{"formula": "BaIrO2", "sg": "Cmcm", "xc": "DFT-r2SCAN", "distance from O to its farthest first-shell neighbor [Å]": 2.029}
{"formula": "SiO2", "sg": "P212121", "case": "+1% biaxial strain in the (001) plane", "xc": "DFT-PBEsol", "distance from O to its farthest first-shell neighbor [Å]": 1.620, "lattice strain Δd/d0 of the (001) planes [%]": 0.172}
{"formula": "C10H10O2S2", "sg": "C2/c", "case": "+1.5% biaxial strain in the (010) plane", "xc": "HSE06+D3", "distance from O to its farthest first-shell neighbor [Å]": 1.421, "lattice strain Δd/d0 of the (010) planes [%]": -0.978}
{"formula": "La4IrO7", "sg": "C2/m", "case": "-1.5% uniaxial strain along [010]", "xc": "DFT-r2SCAN", "distance from O to its farthest first-shell neighbor [Å]": 2.538, "⟨ε⊥⟩ [%]": 0.503}
{"formula": "TiSi2O6", "sg": "C2", "case": "+1.2% uniaxial strain along [010]", "xc": "DFT-r2SCAN", "distance from O to its farthest first-shell neighbor [Å]": 1.810}
{"formula": "Ca3SiO", "sg": "Pnma", "case": "+0.5% biaxial strain in the (010) plane", "xc": "DFT-HSE06", "distance from O to its farthest first-shell neighbor [Å]": 2.378, "lattice strain Δd/d0 of the (010) planes [%]": -0.193}
{"formula": "LaTaN2O", "sg": "Fmmm", "case": "+3% uniaxial strain along [100]", "xc": "DFT-r2SCAN", "distance from O to its farthest first-shell neighbor [Å]": 2.092, "⟨ε⊥⟩ [%]": -0.621}
{"formula": "La4PdO7", "sg": "C2/m", "case": "-1.5% uniaxial strain along [100]", "xc": "DFT-r2SCAN", "distance from O to its farthest first-shell neighbor [Å]": 2.482, "⟨ε⊥⟩ [%]": 0.611}
{"formula": "Cd4Hf3SnO12", "sg": "P-1", "xc": "DFT-r2SCAN", "distance from O to its farthest first-shell neighbor [Å]": 2.410}
{"formula": "C6H15Cl3CuN2O", "sg": "Pna21", "case": "at 1.5 GPa", "xc": "rVV10", "distance from O to its farthest first-shell neighbor [Å]": 1.002, "ΔV/V0 [%]": -6.236}
{"formula": "Hf2TiSiO8", "sg": "Cmm2", "case": "-3% biaxial strain in the (001) plane", "xc": "DFT-PBEsol", "distance from O to its farthest first-shell neighbor [Å]": 2.075, "lattice strain Δd/d0 of the (001) planes [%]": 1.996}
{"formula": "SeO2", "sg": "P212121", "xc": "HSE06+D3", "distance from O to its farthest first-shell neighbor [Å]": 1.841}
{"formula": "CaCuO2", "sg": "Cmmm", "case": "+0.5% uniaxial strain along [001]", "xc": "DFT-r2SCAN", "distance from O to its farthest first-shell neighbor [Å]": 1.951, "⟨ε⊥⟩ [%]": -0.035}
{"formula": "orthorhombic-I ZrO2", "sg": "Pbca", "case": "-0.8% biaxial strain in the (001) plane", "xc": "DFT-r2SCAN", "distance from O to its farthest first-shell neighbor [Å]": 2.227, "lattice strain Δd/d0 of the (001) planes [%]": 0.565}
{"formula": "Al2NbVO8", "sg": "Pmma", "case": "+2.4% biaxial strain in the (001) plane", "xc": "DFT-HSE06", "distance from O to its farthest first-shell neighbor [Å]": 1.840, "lattice strain Δd/d0 of the (001) planes [%]": -4.063}
{"formula": "W3CrO12", "sg": "Cm", "case": "at 20 GPa", "xc": "DFT-r2SCAN", "distance from O to its farthest first-shell neighbor [Å]": 2.012, "ΔV/V0 [%]": -9.567}
{"formula": "C6H4N2O", "sg": "P21/c", "case": "at 0.5 GPa", "xc": "HSE06+D3", "distance from O to its farthest first-shell neighbor [Å]": 1.284, "ΔV/V0 [%]": -3.404}
{"formula": "KO", "sg": "Cmce", "case": "+0.75% uniaxial strain along [100]", "xc": "DFT-HSE06", "distance from O to its farthest first-shell neighbor [Å]": 1.493, "⟨ε⊥⟩ [%]": -0.218}
{"formula": "fergusonite LuNbO4", "sg": "C2/c", "case": "-1% uniaxial strain along [010]", "xc": "DFT-HSE06", "distance from O to its farthest first-shell neighbor [Å]": 1.912, "⟨ε⊥⟩ [%]": 0.200}
{"formula": "Sr3GeO", "sg": "Pnma", "case": "-0.75% biaxial strain in the (001) plane", "xc": "DFT-r2SCAN", "distance from O to its farthest first-shell neighbor [Å]": 2.566, "lattice strain Δd/d0 of the (001) planes [%]": 0.482}
{"formula": "Pb2Hf2ZrO8", "sg": "C2/m", "case": "at 10 GPa", "xc": "DFT-r2SCAN", "distance from O to its farthest first-shell neighbor [Å]": 2.344, "ΔV/V0 [%]": -8.900}
{"formula": "MgZn7O8", "sg": "Cm", "case": "-1.6% biaxial strain in the (100) plane", "xc": "DFT-r2SCAN", "distance from O to its farthest first-shell neighbor [Å]": 1.979, "lattice strain Δd/d0 of the (100) planes [%]": 1.903}
{"formula": "MgZn5O6", "sg": "C222", "xc": "DFT-r2SCAN", "distance from O to its farthest first-shell neighbor [Å]": 1.979}
{"formula": "Ba3SrNi4O8", "sg": "Imm2", "case": "+0.5% uniaxial strain along [001]", "xc": "DFT-r2SCAN", "distance from O to its farthest first-shell neighbor [Å]": 1.889, "⟨ε⊥⟩ [%]": -0.167}
{"formula": "TiWO5", "sg": "Pmc21", "case": "+0.75% uniaxial strain along [100]", "xc": "DFT-PBEsol", "distance from O to its farthest first-shell neighbor [Å]": 1.883, "⟨ε⊥⟩ [%]": -0.192}
{"formula": "β-AgAlO2", "case": "-1% biaxial strain in the (001) plane", "xc": "DFT-r2SCAN", "distance from O to its farthest first-shell neighbor [Å]": 1.759, "lattice strain Δd/d0 of the (001) planes [%]": 1.005}
{"formula": "SrSnO3", "sg": "Imma", "case": "-1% biaxial strain in the (100) plane", "xc": "DFT-HSE06", "distance from O to its farthest first-shell neighbor [Å]": 2.050, "lattice strain Δd/d0 of the (100) planes [%]": 0.689}
{"formula": "C2N4O4Te3", "sg": "C2/c", "case": "-2.4% uniaxial strain along [010]", "xc": "HSE06+D3", "distance from O to its farthest first-shell neighbor [Å]": 1.243, "⟨ε⊥⟩ [%]": 0.243}
{"formula": "ZnWO4", "sg": "P2/c", "case": "+1% uniaxial strain along [001]", "xc": "DFT-HSE06", "distance from O to its farthest first-shell neighbor [Å]": 2.128, "⟨ε⊥⟩ [%]": -0.355}
{"formula": "double perovskite NaLa2TaO6", "case": "-1.5% biaxial strain in the (001) plane", "xc": "DFT-HSE06", "distance from O to its farthest first-shell neighbor [Å]": 1.996, "lattice strain Δd/d0 of the (001) planes [%]": 1.805}
{"formula": "La2TaNbO8", "sg": "C2", "case": "+0.8% biaxial strain in the (100) plane", "xc": "DFT-HSE06", "distance from O to its farthest first-shell neighbor [Å]": 1.925}
{"formula": "KNaTa2O6", "sg": "Amm2", "case": "at 5 GPa", "xc": "DFT-PBEsol", "distance from O to its farthest first-shell neighbor [Å]": 1.985, "ΔV/V0 [%]": -2.286}